Calculated properties

We ran PW6B95-D3(BJ)//ωB97X-D3(BJ) on the homogeneous gas reaction in which RhCl(PF3) oxidatively adds GeH4 to afford RhH(GeH3)Cl(PF3) (remark: the same calculation in ωB97M-V missed its lab check on activation energies; a lower saddle may exist) and found that its relative enthalpy of the triplet transition state for step 2 of 2 at 298 K (separated reactants = 0) is 46.6 kJ mol⁻¹.
When the gas-phase protolysis Si(CH3)3(N(CH3)2) + CH3CH2OH → Si(CH3)3(OCH2CH3) + HN(CH3)2 is calculated with ωB97X-D3(BJ), the length of the new silicon–oxygen bond in the first reaction product is 1.66 Å, the Mayer bond order of the first product's new silicon–oxygen bond is 1.13, the first product's Hirshfeld charge on silicon is 0.43 e, the H-N distance (new bond, second product) is 1.01 Å and the Mayer bond order of the new H-N bond in the second product is 0.98.
We ran PBE0-D3(BJ)/SMD//B3LYP-D4 on the aqueous cleavage of the Si-Si bond of SiF3-Si(SiH3)3 (a cluster model of silicon) by OH⁻ (3 further explicit waters, etchant at 1 mol/L, associative path) (remark: this method missed its lab check) and found that its overall free-energy barrier ΔG‡ (25 °C, largest climb from the reactants or any earlier minimum) is 38.8 kJ mol⁻¹ and its log₁₀(k_TST/s⁻¹) per bond (25 °C, [etchant] = 1 M) is 6.0.
We ran r²SCAN on NbN (space group Fm-3m) (in uniaxial strain normal to (110), lateral lattice held) (remark: in r2SCAN the structure is unstable, or nearly so, even before it's strained) and found that its ΔV/V0 at 36% tensile strain is 36.0 %, its ΔV/V0 at 39% tensile strain is 39.0 %, its ΔV/V0 at 42% tensile strain is 42.0 %, its ΔV/V0 at 45% tensile strain is 45.0 % and its ΔV/V0 at 48% tensile strain is 48.0 %.
We ran r2SCAN+rVV10//rev-vdW-DF2 on CH3CH2I on CO-precovered Rh(111) (9.9 CO/nm²) (A = 1.01 nm²) (remark: the same calculation in rev-vdW-DF2 missed its lab check on clean surfaces; the slab's lower magnetic state isn't used) and found that its ΔE_ads (negative for stable adsorption) is -1.18 eV and its ΔE_ads relative to the clean surface (positive = weaker adsorption) is 0.38 eV.
We ran rev-vdW-DF2 on the bond-breaking step RuOF4* → RuOF3* + F* on silicon-precovered ruthenium (0001), 11.8 Si nm⁻² (A = 1.02 nm²) (remark: this method missed its lab check on clean surfaces' barriers; the layer has a lower arrangement that the search missed; the surface itself rearranges; further bonds break past the saddle) and found that its transition-state energy relative to the gas-phase reactant is -6.89 eV and its change in apparent activation energy relative to the clean surface, both measured from the gas phase is -2.53 eV.
When a single interstitial Ni atom in a-La2O3 (+3 charge state, Fermi level at the middle of the gap, averaged over supercells using the most stable site in each) is calculated with DD-PBE0 on r2SCAN geometries (remark: not checked against measurements; a learned potential made the glass; the glass settled further in some cells), the solution energy with a gas-phase Ni atom as reference is -2.26 eV.
We ran RPBE at r2SCAN's lattice on C_As-As_B in cubic boron arsenide (space group #216) (charge -1, C3v symmetry, local vibrational mode: the 3rd highest of 4, in a phonon gap) (remark: its lab check passed, but had no case like this; the cell may be too small; may depend on the cell's size and k-points) and found that its harmonic wavenumber is 426 cm^-1.